DFT results

cubic Ce3Tl [Pm-3m, No. 221] / r²SCAN / magnetic moment: 1.23 Bohr magnetons per atom
Rb2AcUSe4 [P2/m] / r2SCAN+rVV10 / magnetic moment: 0.38 Bohr magnetons per atom